With DD-RSH-CAM, we obtain for aluminum-site chromium in luzonite Ga3AlAs4 in P-43m (an ordered alloy) (remark: less sure for a partly filled d or f shell; this method missed its lab check) a transition level above valence band (0/-1) of 0.52 eV and a transition level below conduction band (0/-1) of 1.37 eV. Calculations on interstitial sodium in 2H-molybdenum ditelluride with HSE06 (remark: a lower state may be missing; a less sure level; this method missed its lab check) yield a transition level above valence band (+1/0) of 1.10 eV and a transition level below conduction band (+1/0) of 0.11 eV. With r2SCAN, we obtain for a complex of aluminum-site calcium and aluminum-site carbon in α-alumina (in its lowest form at each charge) (remark: not checked against measurements) a transition level above valence band (0/-1) of 4.36 eV, a pressure coefficient of the transition level's height above the valence band (0/-1) of 8 meV/GPa and a pressure coefficient of the transition level's depth below the conduction band (0/-1) of 42 meV/GPa. Calculations on a complex of gallium-site beryllium and gallium-site boron in wurtzite gallium nitride in P63mc (net spin 1 μB at charge 0 and 0 μB at charge -1) with HSE06 (remark: the pair isn't bound at some charges) yield a transition level above valence band (0/-1) of 0.95 eV and a transition level below conduction band (0/-1) of 2.27 eV. As measured, ZnS (phase not stated) has a defect level above the valence band of 550 meV (for P, acceptor). Calculations on sulfur-site phosphorus in zinc-blende ZnS with HSE06 (remark: the host's gap may be too narrow; not checked against measurements) yield a transition level above valence band (0/-1) of 0.98 eV and a transition level below conduction band (0/-1) of 2.39 eV. Calculations on titanium-site osmium in rutile titanium dioxide (net spin 1 μB at charge -1 and 0 μB at charge -2) with r2SCAN (remark: the spin is unsure; depends on the cell's size; this method missed its lab check) yield a transition level above valence band (-1/-2) of 2.08 eV and a transition level below conduction band (-1/-2) of 0.14 eV. Calculations on an arsenic-on-boron antisite in zinc-blende boron arsenide (net spin 1 μB at charge +1 and 0 μB at charge 0) with r2SCAN (remark: this method missed its lab check) yield a transition level above valence band (+1/0) of 0.93 eV and a transition level below conduction band (+1/0) of 0.45 eV. Calculations on gallium-site platinum in monoclinic GaAl7N8 in Cm (an ordered alloy) with DD-RSH-CAM (remark: spin-orbit coupling matters here, and is left out; less sure for a partly filled d or f shell; a charge may not be stable) yield a transition level above valence band (+3/+2) of 0.27 eV and a transition level below conduction band (+3/+2) of 5.71 eV. Calculations on silicon-site ruthenium in orthorhombic silicon carbodiimide nitride in Aea2 with r2SCAN with HSE06 band edges (remark: less sure for a partly filled d or f shell; the host's gap may be too narrow) yield a transition level above valence band (+1/0) of 1.53 eV, a transition level below conduction band (+1/0) of 4.25 eV, a transition level above valence band (0/-1) of 2.93 eV and a transition level below conduction band (0/-1) of 2.84 eV. Calculations on interstitial tungsten in monoclinic hafnium oxide (net spin 0 μB at charge +6 and 1 μB at charge +5) with HISS (remark: an unsure charge correction; this method missed its lab check) yield a transition level above valence band (+6/+5) of 1.28 eV and a transition level below conduction band (+6/+5) of 5.30 eV. With HISS, we obtain for Al on Ti's site in tetragonal SrTiO3 in I4/mcm (net spin 1 μB at charge 0 and 0 μB at charge -1) (remark: one charge is never the lowest (negative U); depends on the cell's size; the host itself traps this carrier about as well; may include a distortion of the host itself; this method missed its lab check) a transition level above valence band (0/-1) of 0.75 eV and a transition level below conduction band (0/-1) of 3.31 eV. With r2SCAN with HSE06 band edges, we obtain for lanthanum-site tungsten in rhombohedral lanthanum aluminate in R-3c (remark: spin-orbit coupling matters here, and is left out; less sure for a partly filled d or f shell; r2SCAN misplaces the host's 4f levels; a charge may not be stable; the host's gap may be too narrow) a transition level above valence band (-1/-2) of 5.25 eV and a transition level below conduction band (-1/-2) of 0.07 eV. Calculations on Ir on Ti's site in tetragonal PbTiO3 in P4mm with HSE06 (remark: spin-orbit coupling matters here, and is left out; less sure for a partly filled d or f shell; the host's gap is unsure) yield a transition level above valence band (+2/+1) of 0.43 eV, a transition level below conduction band (+2/+1) of 2.68 eV, a transition level above valence band (+1/0) of 1.10 eV, a transition level below conduction band (+1/0) of 2.02 eV, a transition level above valence band (0/-1) of 1.38 eV and a transition level below conduction band (0/-1) of 1.74 eV. With dielectric-dependent range-separated hybrid r2SCAN, we obtain for Ta on Mo's site beside O on S's site in free-standing monolayer 2H-MoS2 (remark: a charge is only barely stable; such values missed their lab check) a transition level above valence band (+1/0) of 0.12 eV, a transition level below conduction band (+1/0) of 2.64 eV and a transition level relative to the vacuum level (+1/0) of -6.54 eV. With DD-RSH-CAM, we obtain for cerium-site gold in ceria (CeO2) (remark: spin-orbit coupling matters here, and is left out; less sure for a partly filled d or f shell; r2SCAN misplaces the host's 4f levels) a transition level above valence band (+1/-1) of 1.13 eV and a transition level below conduction band (+1/-1) of 4.01 eV. With DD-r2SCAN, we obtain for a complex of a sulfur substitutional and an indium substitutional in diamond cubic silicon (in its lowest form at each charge) a transition level above valence band (+1/0) of 0.85 eV, a pressure coefficient of the transition level's height above the valence band (+1/0) of -3 meV/GPa and a pressure coefficient of the transition level's depth below the conduction band (+1/0) of -14 meV/GPa. With G0W0@r2SCAN + r2SCAN relaxation energies, we obtain for lanthanum-site tin in bixbyite lanthanum oxide (on the 8a site with 6 O neighbours at a mean 2.45 Å) (remark: r2SCAN misplaces the host's 4f levels; the host's gap may be too narrow; not converged with the cell's size; not checked against measurements) a transition level above valence band (+1/-1) of 3.47 eV and a transition level above valence band (-1/-3) of 4.87 eV. With r2SCAN+rVV10 with spin–orbit coupling, we obtain for Zr-substitutional Fe in freestanding ML 1T-ZrSe2 (remark: such values missed their lab check) a transition level above valence band (-1/-2) of 0.90 eV, a transition level below conduction band (-1/-2) of -0.21 eV and a transition level relative to the vacuum level (-1/-2) of -4.93 eV. Calculations on a complex of a nitrogen vacancy and aluminum-site germanium in 2H-aluminum nitride (net spin 0 μB at charge +2 and 1 μB at charge +1) with HISS (remark: this method missed its lab check) yield a transition level above valence band (+2/+1) of 3.59 eV and a transition level below conduction band (+2/+1) of 3.03 eV. Calculations on Cd on Ta's site in Ta3N5 in Cmcm (on the 8f site with 6 N neighbours at a mean 2.09 Å) with HSE06 yield a transition level above valence band (+3/+1) of 0.97 eV, a transition level below conduction band (+3/+1) of 1.30 eV, a transition level above valence band (+1/0) of 1.16 eV and a transition level below conduction band (+1/0) of 1.11 eV. Calculations on interstitial Pt in Ga3AlP4 in P-43m (an ordered alloy) with G0W0@r2SCAN + r2SCAN relaxation energies (remark: a lower state may be missing; spin-orbit coupling matters here, and is left out; less sure for a partly filled d or f shell; not converged with the cell's size; not checked against measurements) yield a transition level above valence band (+1/0) of 0.60 eV. Calculations on a complex of carbon-site oxygen and silicon-site germanium in 4H-silicon carbide (in its lowest form at each charge) with HSE06 (remark: its two charges lie on unlike sites or axes; not checked against measurements) yield a transition level above valence band (+1/0) of 2.18 eV, a pressure coefficient of the transition level's height above the valence band (+1/0) of 9 meV/GPa and a pressure coefficient of the transition level's depth below the conduction band (+1/0) of -7 meV/GPa. Calculations on a complex of zirconium-site scandium and zirconium-site scandium in monoclinic zirconia (in its lowest form at each charge) with DD-r2SCAN (remark: the pair may not be bound; its two charges lie on unlike sites or axes; not checked against measurements) yield a transition level above valence band (0/-2) of 1.58 eV, a pressure coefficient of the transition level's height above the valence band (0/-2) of 8 meV/GPa and a pressure coefficient of the transition level's depth below the conduction band (0/-2) of -6 meV/GPa. Calculations on Sc on Hf's site in HfZrO4 in Pc (net spin 2 μB at charge +1 and 1 μB at charge 0) with HSE06 (remark: the same atoms are lower as another defect; the host itself traps this carrier about as well) yield a transition level above valence band (+1/0) of 0.51 eV and a transition level below conduction band (+1/0) of 5.11 eV. Calculations on an added Rh atom in a-Ta3N5 (mean over cells' lowest sites) with DD-PBE0 on r2SCAN geometries (remark: not checked against measurements; a learned potential made the glass; charge or spin leaves the guest in some cells; a charge between them is left out, as it didn't stay on the guest) yield a transition level above valence band (+1/-1) of 1.60 eV. Calculations on an iridium substitutional in cubic carbon in Fd-3m (net spin 1 μB at charge 0 and 0 μB at charge -1) with r2SCAN (remark: this method missed its lab check) yield a transition level above valence band (0/-1) of 3.86 eV and a transition level below conduction band (0/-1) of 0.50 eV. With G0W0@r2SCAN + r2SCAN relaxation energies, we obtain for phosphorus-site boron in cubic InAl3P4 in P-43m (an ordered alloy) (remark: the host's gap may be too narrow; not converged with the cell's size; not checked against measurements) a transition level above valence band (-1/-2) of 1.33 eV. With HSE06, we obtain for an aluminum-on-arsenic antisite in zinc-blende aluminum arsenide in F-43m (net spin 1 μB at charge -1 and 0 μB at charge -2) a transition level above valence band (-1/-2) of 1.59 eV and a transition level below conduction band (-1/-2) of 0.49 eV. Calculations on aluminum-site tin in cubic Al4Sb3As in P-43m (an ordered alloy) with DD-RSH-CAM + a hydrogenic model with r2SCAN's band mass (remark: spin-orbit coupling matters here, and is left out; this method missed its lab check) yield a transition level above valence band (+1/0) of 1.45 eV and a transition level below conduction band (+1/0) of 0.02 eV. Calculations on aluminum-site lead in monoclinic InAl7N8 in Cm (an ordered alloy, on the 2a site with 4 N neighbours at a mean 1.91 Å) with G0W0@r2SCAN + r2SCAN relaxation energies (remark: spin-orbit coupling matters here, and is left out; the host's gap may be too narrow; not converged with the cell's size; not checked against measurements) yield a transition level above valence band (+1/0) of 3.19 eV and a transition level above valence band (0/-1) of 3.43 eV. Calculations on interstitial Mo in rhombohedral BaTiO3 in R3m with r2SCAN with HSE06 band edges (remark: a lower state may be missing; less sure for a partly filled d or f shell; a charge may not be stable; the host's gap is unsure; the guest may have taken a host atom's site) yield a transition level above valence band (+3/+2) of 2.70 eV and a transition level below conduction band (+3/+2) of 1.26 eV. With HSE06, we obtain for Ir on Te's site in alpha-TeO2 in P41212 (remark: spin-orbit coupling matters here, and is left out; less sure for a partly filled d or f shell; the host's gap may be too narrow) a transition level above valence band (+2/+1) of 0.67 eV, a transition level below conduction band (+2/+1) of 3.53 eV, a transition level above valence band (+1/0) of 1.30 eV, a transition level below conduction band (+1/0) of 2.89 eV, a transition level above valence band (0/-1) of 1.68 eV and a transition level below conduction band (0/-1) of 2.52 eV.